DFT results

At the r2SCAN level, RuAg3Co2 in P3m1, No. 156 shows a computed band gap of 0.00 eV.